With GGA-PBEsol, we obtain for a neutral Br vacancy in RbMgHBr2 [Pmmm] (30-atom cell) a net spin magnetic moment per cell of 1 μB and a largest single-site spin moment (m$_{max}$) of 0.025 μB.
Calculations on In-site Cd (CdIn) in ordered Sc$_{0.6}$In$_{0.4}$N [C2/m, #12] (12.5% Cd doping) with GGA-PBE (remark: doubtful) yield a net spin magnetic moment per cell of 0.175 μB and a largest single-site spin moment (m$_{max}$) of 0.018 μB.